DFT results

## SrZnIrO5 (space group C2/c)
r2SCAN shifted to the HSE06 gap results
computed blueshift of the absorption onset from the bandgap: 0.15 eV
photon energy at which the direct absorption coefficient reaches 10 μm⁻¹: 1.80 eV
direct-transition absorption coefficient α(589 nm): 22 per μm
ideal solar cell efficiency for a 0.5 μm thick absorber with direct absorption only: 26.6 %

## Li5Mn2CrO8 (space group C2/m)
r2SCAN+U shifted to the HSE06 gap results
computed blueshift of the absorption onset from the bandgap: 0.72 eV
photon energy at which the direct absorption coefficient reaches 10 μm⁻¹: 3.94 eV
direct-transition absorption coefficient α(589 nm): 0.00 per μm
ideal solar cell efficiency for a 0.5 μm thick absorber with direct absorption only: 6.5 %

## Al₂AuPdSr (space group P4/nmm, No. 129)
r2SCAN results
palladium 4d occupation number per atom: 9.4
barycentre of the filled part of the Pd 4d band referenced to the Fermi energy: -3.62 eV
gold 5d occupation number per atom: 9.7
barycentre of the filled part of the Au 5d band referenced to the Fermi energy: -5.28 eV
aluminum 3p occupation number per atom: 2.3
barycentre of the filled part of the Al 3p band referenced to the Fermi energy: -2.80 eV

## YRhB4 (space group Pbam)
r2SCAN results
absorptive part of the interband relative permittivity at 0.5 eV: 29
absorptive part of the interband relative permittivity at 0.75 eV: 23
absorptive part of the interband relative permittivity at 1 eV: 18
absorptive part of the interband relative permittivity at 1.25 eV: 18
absorptive part of the interband relative permittivity at 1.5 eV: 15
absorptive part of the interband relative permittivity at 2 eV: 15

## Sc2RuGeSi (space group C2/m)
r2SCAN results
unscreened free-electron (Drude) plasma energy: 2.07 eV
minimum unscreened ħω_p over polarizations: 1.64 eV
ħω of the lowest plasmon: 17.65 eV
solar-weighted absorptance of an optically thick sample: 51 %
T_lum (film thickness 10 nm): 28 %
spectral width of the hyperbolic regime: 0.00 eV

## AsIrS (space group Pmn2₁, No. 31)
r2SCAN results
mean atomic volume: 17 Å³/atom

## F₄FeH₁₂N₃O₆P₂ (space group P2₁/m, No. 11)
r2SCAN+U+rVV10 results
minimum nitrogen–hydrogen bond distance d_min: 1.02 Å
minimum phosphorus–oxygen bond distance d_min: 1.49 Å
minimum phosphorus–fluorine bond distance d_min: 1.59 Å
minimum hydrogen–fluorine bond distance d_min: 1.64 Å
minimum iron–fluorine bond distance d_min: 1.90 Å

## LuRh₃ (space group Pm3̄m, No. 221)
r2SCAN results
mean atomic volume: 16 Å³/atom

## Pd5InAl4 (space group P4/mmm)
r2SCAN results
remark: metallic, and in good metals electrons carry most of the heat
B/G ratio: 2.95
longitudinal speed of sound: 5.23 km s⁻¹
sound velocity v_T (shear mode): 2.53 km s⁻¹
v_m: 2.84 km s⁻¹
Debye temperature (Θ_D): 344 K
theoretical minimum κ_L: 0.95 W/m-K

## Cl₈Cu₂MnRb (space group P1̄, No. 2)
r2SCAN+U+rVV10 results
magnetization M: 0.0 μ_B/atom

## Ag₁₀CaSr (space group Pmmm, No. 47)
r2SCAN results
average partial charge on strontium by Bader partitioning: 1.43 e
average partial charge on calcium by Bader partitioning: 1.47 e
average partial charge on silver by Bader partitioning: -0.29 e

## Ti2RhZn (space group P4/mmm)
r2SCAN results
PDOS(E_F) of titanium 3d orbitals per eV per atom of Ti: 1.04
PDOS(E_F) of rhodium 4d orbitals per eV per atom of Rh: 0.74
PDOS(E_F) of zinc 3d orbitals per eV per atom of Zn: 0.016

## Br₂F₄IrTl₂ (space group C2/m, No. 12)
r2SCAN+rVV10 shifted to the HSE06 gap results
refractive index at 589 nm at 26° to the c axis: 1.99
refractive index n along [010] at λ = 589 nm: 2.04
589 nm refractive index along an indicatrix axis inclined at 24° to a: 2.30

## BrNpO₂ (space group P2₁/m, No. 11)
r2SCAN+rVV10 results
mean atomic volume: 20 Å³/atom

## type IV GdKO₁₂P₄
r2SCAN results
width of the fully spin-polarized energy window below the VBM: 0.03 eV
E_CBM(opposite spin) − E_CBM: 0.97 eV

## SrMgPd2In4 (space group Amm2)
r2SCAN results
ε_1 at 633 nm: -7.9
ε″(633 nm): 19